{"formula": "IrPtO4", "sg": "P-3m1, No. 164", "case": "neutral oxygen vacancy defect (Vac_O) (next to 3 Ir), 24-atom cell, from the pure elements", "xc": "DFT-PBE", "remark": "doubtful: it includes the strain energy of another functional's geometry", "defect formation enthalpy ΔHf [eV]": 2.52}
{"formula": "stibnite Sb2S3", "sg": "Pnma", "case": "sheet, 2 layers", "xc": "HSE06@PBE", "calculated bandgap [eV]": 1.96, "lab value": "bulk Sb2S3 (Pnma): band gap 1.78 eV (298 K, direct)"}
{"formula": "TiMoN2", "sg": "C2/m, No. 12", "case": "tungsten substituting for molybdenum (W_Mo) (site 3 of 3), 1 in 8", "xc": "DFT-PBEsol", "lattice constant a [Å]": 9.809, "b lattice parameter [Å]": 5.658, "lattice constant c [Å]": 5.543, "⟨d⟩ from the doped site to its 6 NNs [Å]": 2.124, "change in average atomic volume [%]": 0.085}
{"formula": "LiC", "sg": "Immm", "case": "B substituting for C, 1 in 16", "xc": "DFT-PBEsol", "net spin magnetic moment per cell [μ_B]": 1, "maximum local spin moment [μ_B]": 0.340}
{"formula": "monoclinic zirconium(IV) oxide", "sg": "P21/c, No. 14", "case": "(010) surface plane, 10.4 Å film", "xc": "DFT (LDA)", "average nearest-neighbor distance [Å]": 2.021, "film thickness t from the outermost nuclear positions [Å]": 9.385, "minimum interatomic distance [Å]": 1.907}
{"formula": "Al3PSbAs", "sg": "Cm, No. 8", "xc": "DFT-r2SCAN", "average volume per atom [Å3/atom]": 24.1}
{"formula": "SnCSi6", "sg": "P-42m, No. 111", "xc": "DFT-PBE", "near-Fermi-level density of states (DOS, window half-width ≈ 0.4 eV) [states/eV per atom]": 0.195}
{"formula": "Ga3NAs2", "sg": "Imm2, No. 44", "case": "(100) surface plane, 5.6 Å film", "xc": "MACE-MPA-0 (machine-learned potential)", "surface energy σ [J m⁻²]": 0.48}
{"formula": "L10 PtPd", "sg": "P4/mmm", "xc": "PET-OMat-S (machine-learned potential)", "formation enthalpy [eV per atom]": -0.05}
{"formula": "NbZn3", "case": "(111) film, about 9 Å thick", "xc": "DFT-PBEsol", "near-Fermi-level density of states (DOS, window half-width ≈ 0.2 eV) [states/eV per atom]": 0.695}
{"formula": "HfSn2S6", "sg": "C2/m, No. 12", "case": "freestanding sheet, 1 layer", "xc": "HSE06@PBE", "calculated minimum direct energy gap [eV]": 2.418}
{"formula": "Hf3ZrS4Se4", "sg": "P3m1, No. 156", "case": "freestanding sheet, 1 layer", "xc": "PBE+D3(BJ)", "formation enthalpy [eV per atom]": -1.41}
{"formula": "Ga2AlSb3", "sg": "P3m1, No. 156", "case": "(11-20) surface plane, 8.8 Å film", "xc": "DFT (LDA)", "remark": "doubtful: it includes the strain energy of another functional's geometry", "surface energy σ [J m⁻²]": 0.67}
{"formula": "CuSe (cupric selenide)", "sg": "Pmmn, No. 59", "case": "freestanding sheet, 1 layer", "xc": "DFT (LDA)", "cleavage energy [J m⁻²]": 0.25}
{"formula": "BaSbCl", "sg": "Cc", "case": "(010) surface, 5.3 Å film", "xc": "DFT-PBE", "remark": "doubtful: the cells may differ in a second way, such as a distortion that only some of them made, so their differences needn't come from the stated change", "conduction band minimum below the vacuum level [eV]": 3.99}
{"formula": "HfTi2VO8", "sg": "Cm, No. 8", "xc": "DFT-r2SCAN", "net magnetic moment μ [μB/atom]": 0.08}